{"compound": "Cu2HgSnS4", "space_group": "I-4", "method": "DFT (PBEsol)", "E_f [eV atom⁻¹]": -0.3}
{"compound": "tetragonal BeZnSn₂As₄", "space_group": "I-42m, tetragonal", "method": "hybrid DFT (HSE06)", "remark": "doubtful: it includes the strain energy of another functional's geometry", "E_f [eV atom⁻¹]": -0.3}
{"compound": "tetragonal MnAl₂", "space_group": "P4/mmm, tetragonal", "method": "optPBE-vdW", "E_f [eV atom⁻¹]": -0.2}
{"compound": "tetragonal ZrTa₂Fe₃", "space_group": "P4/mmm, tetragonal", "system": "spin-polarized, FM", "method": "DFT (r2SCAN)", "E_f [eV atom⁻¹]": 0.0}